Calculated properties

MACE-MPA-0 (machine-learned potential) gives Cr4AuGaC2 in P-6m2 a lowest optical phonon at the zone centre (negative if imaginary) of 50.19 cm⁻¹.
PBEsol gives Ba₂Sr₂Se₃Te in Pmmm, No. 47 a volume of 34.4 Å³/atom.
optPBE-vdW predicts that neutral interstitial Sb in Sn₆Sb₂TeSe₃ in P1̄, No. 2 (36-atom supercell, elemental reference states) (remark: doubtful: it includes the strain energy of another functional's geometry) has a formation energy of 1.68 eV.
WC gives Al on the Ga site in CdGaSbTe in R3m, No. 160 (1 out of 7) (remark: doubtful: it includes the strain energy of another functional's geometry) a substitution energy of -0.13 eV.
MS-B86bl predicts that the (11-20) surface of Au2SnSb in R3m (10.3 Å film) has a calculated band gap of 0.00 eV.
SevenNet-0 (machine-learned potential) predicts that CuCoS₂ in P2₁/m, No. 11 has a shear modulus (Hill average) of 20.68 GPa, a Young's modulus (Hill average) of 57.99 GPa, a highest zone-centre vibration of the computed cell of 353.4 cm⁻¹, a Poisson's ratio (Hill average) of 0.402, a longitudinal speed of sound in a polycrystal of 5.199 km/s and a transverse speed of sound in a polycrystal of 2.104 km/s.
EV93 predicts that neutral H at an interstitial site in SnGe₆ in R3̄m, No. 166 (42-atom simulation cell) has a density of states within about 0.4 eV of the Fermi level of 0.090 states/eV per atom.
r²SCAN predicts that Fr₂Ni₃S₄(110) in Fmmm, No. 69 (7.6-Å-thick slab) has a calculated band gap of 0.00 eV.
r2SCAN+SOC gives the (11-20) surface of YGa3Al2 in P-3m1 (11.3 Å film) a calculated band gap of 0.00 eV.
HSE06 predicts that CaLa₂Pd₂ in P4/mbm, No. 127 (remark: doubtful: it includes the strain energy of another functional's geometry) has a formation energy of -0.76 eV/atom.
PBEsol predicts that H on the O site (site 2 of 2) in a sheet of MoO₂Cl₂ (1 out of 8) has an ionization potential of 5.76 eV.
r2SCAN+D4 gives a neutral Cs vacancy defect (site 2 of 2) in Cs₂Na₃LiAs₂ in Pm, No. 6 (32-atom simulation cell) (remark: doubtful) a net spin moment of the cell of 0.500 μB and a largest spin moment on one atom of 0.060 μB.